{"compound": "Pnma YAlO3(001) on F-43m GaSb(110)", "method": "r2SCAN+rVV10 with HSE06 band edges", "valence band offset of YAlO3 with respect to GaSb [eV]": -3.53, "conduction band offset of YAlO3 with respect to GaSb [eV]": 3.21}
{"compound": "AlSb (110) (F-43m)/CuGaTe2 (110) (I-42d) heterojunction, lattice match 3", "method": "HSE06", "remark": "this method missed its lab check", "valence band offset of AlSb with respect to CuGaTe2 [eV]": 0.07, "conduction band offset of AlSb with respect to CuGaTe2 [eV]": 0.41}
{"compound": "CsAuCl3 (001) (I4/mmm)/GeAsSe (001) (Pnna) heterojunction", "method": "r2SCAN+rVV10 with HSE06 band edges", "valence band offset of CsAuCl3 with respect to GeAsSe [eV]": 0.78, "conduction band offset of CsAuCl3 with respect to GeAsSe [eV]": -0.66}
{"compound": "GaAs (110) (F-43m)/ZnS (110) (F-43m) heterojunction", "method": "r2SCAN+rVV10 with HSE06 band edges", "valence band offset of GaAs with respect to ZnS [eV]": 1.69, "conduction band offset of GaAs with respect to ZnS [eV]": -0.40}
{"compound": "ZnSnSb2 (101) (I-42d)/CdSnAs2 (101) (I-42d) heterojunction, lattice match 2", "method": "r2SCAN+rVV10", "remark": "not checked against measurements", "valence band offset of ZnSnSb2 with respect to CdSnAs2 [eV]": 0.61, "conduction band offset of ZnSnSb2 with respect to CdSnAs2 [eV]": 0.66}
{"compound": "AlGaAs2 (001) (P-4m2) [zincblende (100)]/AlAs (100) (F-43m) heterojunction, lattice match 2", "method": "r2SCAN+rVV10 with HSE06 band edges", "remark": "not checked against measurements", "valence band offset of AlGaAs2 with respect to AlAs [eV]": 0.31, "conduction band offset of AlGaAs2 with respect to AlAs [eV]": 0.08}
{"compound": "Ca2Ge (100) (Pnma)/BaZrO3 (100) (Pm-3m) heterojunction", "method": "r2SCAN+rVV10 with HSE06 band edges", "valence band offset of Ca2Ge with respect to BaZrO3 [eV]": 4.41, "conduction band offset of Ca2Ge with respect to BaZrO3 [eV]": 0.42}
{"compound": "Ag3PSe4 (010) (Pmn2_1)/CdAs2 (100) (I4_122) heterojunction", "method": "r2SCAN+rVV10 with HSE06 band edges", "valence band offset of Ag3PSe4 with respect to CdAs2 [eV]": -1.20, "conduction band offset of Ag3PSe4 with respect to CdAs2 [eV]": -0.78}
{"compound": "SiO2 (110) (I-42d)/CuInS2 (101) (I-42d) heterojunction", "method": "r2SCAN+rVV10 with HSE06 band edges", "valence band offset of SiO2 with respect to CuInS2 [eV]": -3.72, "conduction band offset of SiO2 with respect to CuInS2 [eV]": 2.91}
{"compound": "ScNbO4 (010) (P2/c)/HfZrO4 (001) (P2_1) [ferroelectric hafnia (100)] heterojunction", "method": "r2SCAN+rVV10 with HSE06 band edges", "valence band offset of ScNbO4 with respect to HfZrO4 [eV]": 0.08, "conduction band offset of ScNbO4 with respect to HfZrO4 [eV]": -0.50}
{"compound": "CaMnO3 (001) (Pnma)/ZrSe3 (001) (P2_1/m) heterojunction", "method": "r2SCAN+rVV10 with HSE06 band edges", "valence band offset of CaMnO3 with respect to ZrSe3 [eV]": -1.30, "conduction band offset of CaMnO3 with respect to ZrSe3 [eV]": -0.33}
{"compound": "InGaP2 (100) (P-4m2) [zincblende (110)]/ZnSnAs2 (110) (I-42d) heterojunction", "method": "HSE06", "remark": "not checked against measurements", "valence band offset of InGaP2 with respect to ZnSnAs2 [eV]": -0.50, "conduction band offset of InGaP2 with respect to ZnSnAs2 [eV]": 0.64}